Computed values

When a neutral Al vacancy in Ga2Al2SiO8 (C2/m) (26-atom cell) is calculated with DFT (PBEsol), the mean outward shift of the defect site's first shell of neighbours is 0.158 Å and the largest shift of a host atom is 0.242 Å.
We ran PBE+D3(BJ) on a neutral zirconium vacancy (V_Zr) in ZrHfSe4 (P-3m1) (24-atom cell) and found that its mean outward shift of the defect site's first shell of neighbours is -0.060 Å and its largest shift of a host atom is 0.073 Å.
We ran DFT (PBEsol) on a neutral Ga vacancy (site 2 of 2) in beta-Ga2Se3 (Cc) (30-atom cell) and found that its mean outward shift of the defect site's first shell of neighbours is -0.339 Å and its largest shift of a host atom is 1.049 Å.
We ran DFT (PBEsol) on a neutral P vacancy in chalcopyrite ZnSnP2 (I-42d) (32-atom cell) and found that its mean outward shift of the defect site's first shell of neighbours is 0.048 Å and its largest shift of a host atom is 0.449 Å.
We ran PBE+D3(BJ) on a neutral sulfur vacancy (V_S) (site 2 of 2) in 3R-WS2 (36-atom cell) and found that its mean outward shift of the defect site's first shell of neighbours is -0.024 Å and its largest shift of a host atom is 0.086 Å.
When a neutral Si-on-Os antisite in FeSi-type OsSi (P213) (32-atom cell) is calculated with DFT (PBE), the mean outward shift of the defect site's first shell of neighbours is -0.063 Å and the largest shift of a host atom is 0.210 Å.
We ran DFT (PBEsol) on a neutral In-on-P antisite (site 5 of 6) in In2Ga3AlP6 (P3m1) (36-atom cell) and found that its mean outward shift of the defect site's first shell of neighbours is 0.222 Å and its largest shift of a host atom is 0.247 Å.
We ran DFT (PBEsol) on a neutral Ge-on-Si antisite (site 2 of 2) in GeSi3O8 (C2) (24-atom cell) and found that its mean outward shift of the defect site's first shell of neighbours is 0.115 Å and its largest shift of a host atom is 0.152 Å.
When a neutral arsenic vacancy (V_As) in lautite (CuAsS) (24-atom cell) is calculated with DFT (PBEsol), the mean outward shift of the defect site's first shell of neighbours is -0.037 Å and the largest shift of a host atom is 0.484 Å.
We ran r2SCAN meta-GGA on a neutral cobalt-on-tantalum antisite (Co_Ta) in trirutile Ta2CoO6 (36-atom cell) and found that its mean outward shift of the defect site's first shell of neighbours is 0.068 Å and its largest shift of a host atom is 0.156 Å.
When a neutral nickel-on-sulfur antisite (Ni_S) in TlNi2S2 (I4/mmm) (25-atom cell) is calculated with DFT (PBEsol), the mean outward shift of the defect site's first shell of neighbours is -0.286 Å and the largest shift of a host atom is 0.486 Å.
We ran PBE+D3(BJ) on a neutral gallium-on-selenium antisite (Ga_Se) (site 1 of 2) in Ga4TeSe2S (P3m1) (32-atom cell) and found that its mean outward shift of the defect site's first shell of neighbours is 0.080 Å and its largest shift of a host atom is 0.120 Å.
We ran r2SCAN meta-GGA on a neutral fluorine vacancy (V_F) in rutile ZnF2 (P42/mnm) (24-atom cell) and found that its mean outward shift of the defect site's first shell of neighbours is -0.036 Å and its largest shift of a host atom is 0.065 Å.
We ran DFT (PBE) on a neutral Zr-on-Ta antisite (next to 4 Si, 7 Ta and 4 Zr) in ZrTa3Si2 (Pmc21) (24-atom cell) and found that its mean outward shift of the defect site's first shell of neighbours is 0.015 Å and its largest shift of a host atom is 0.044 Å.
We ran DFT (PBEsol) on a neutral iron vacancy (Vac_Fe) in VFe3Li2O8 (P63mc) (28-atom cell) and found that its mean outward shift of the defect site's first shell of neighbours is 0.144 Å and its largest shift of a host atom is 0.301 Å.
We ran DFT (PBE) on a neutral silicon vacancy (V_Si) (4-fold site) in SnSi3O8 (Immm) (36-atom cell) and found that its mean outward shift of the defect site's first shell of neighbours is 0.163 Å and its largest shift of a host atom is 0.177 Å.